* K2Al4GeSiAs2 (P3m1): r2SCAN+rVV10 calculated bandgap energy 0.5 eV